[r²SCAN on r²SCAN+rVV10 geometries] clean (0001) surface of β-Si₃N₄, B atom (bonded to 3 Cl, and to N of the surface) of intact adsorbed BCl3, adsorbed at an areal density of 0.67/nm² (remark: the surface is metastable, as it has a lower form; at best metastable, as a reacted form is lower): Bader charge of B (ground state) = 2.07 e
[r²SCAN on r²SCAN+rVV10 geometries] bare Rh(111), B atom (bonded to 3 C, and to 3 Rh of the surface) of intact adsorbed BMe3, coverage 1.01 per nm²: Bader charge of B (ground state) = 1.78 e, Bader charge of B (with the core hole, counting its charge) = 0.01 e, adsorbate's gain of Bader electrons with the core hole (which overstates the charge transfer) = 0.90
[r²SCAN on r²SCAN+rVV10 geometries] clean GaN(101̄0), B atom (in BCl2; bonded to 2 Cl, and to N of the surface) of reacted BCl3 (split into BCl2 (on N) and Cl (on Ga)), adsorbed at an areal density of 1.01/nm² (remark: other products may be lower): Bader charge of B (ground state) = 2.11 e
[r²SCAN] cubic BN, V_N defect, charge +3, atom: B with 3 N at 1.46 Å, 1.9 Å from the defect: Bader charge of B (ground state) = 2.19 e, change in the Bader charge of B (from the perfect crystal) = 0.00 e
[r²SCAN on r²SCAN+rVV10 geometries] pristine Ir(111), B atom (in BCl2; bonded to 2 Cl, and to Ir of the surface) of reacted BCl3 (split into BCl2 (on Ir) and Cl (on Ir)), adsorbed at an areal density of 0.98/nm² (remark: other products may be lower): Bader charge of B (ground state) = 1.40 e, Bader charge of B (with the core hole, counting its charge) = 0.18 e, adsorbate's gain of Bader electrons with the core hole (which overstates the charge transfer) = 1.29
[r²SCAN (VASP)] CSi (space group P6₃mc, no. 186), one B atom in place of Si at a (4,4) stacking fault (quadruple Shockley type) on the (0001) plane, 4H stacking, Zhdanov indices ordered towards the Si face, total charge -1 e: Bader charge of B (on the site nearest the fault plane) = 1.8 e, shortest B-C distance (on the site nearest the fault plane) = 1.766 Å, displacement of B off its site (on the site nearest the fault plane) = 0.00 Å, Bader charge of B (far from the fault) = 1.8 e, shortest B-C distance (far from the fault) = 1.766 Å, displacement of B off its site (far from the fault) = 0.00 Å
[r²SCAN] Ru (space group P6₃/mmc, no. 194), Bᵢ defect, energetically preferred site, B with 6 neighboring Ru: Bader charge of B = -0.05 e, Bader volume of B = 5.6 Å³